DFT results

Within a hydrogen-like model (on r2SCAN+rVV10's band mass), an Au dopant on a Ge site (Au_Ge) in orthorhombic germanium monosulfide (remark: a hydrogen-like estimate) is found to have a defect's acceptor level, above the valence-band top of 0.05 eV and a defect's deepest level, from the nearer band edge of 0.05 eV.